Calculated properties

formula  symmetry  method  atomic volume [Å³/atom]
tetragonal Al2 P3 Rb1 Zn1  P4_2/mmc  r2SCAN  22.3
Y6C2I7  C2/m  r2SCAN+rVV10  29.3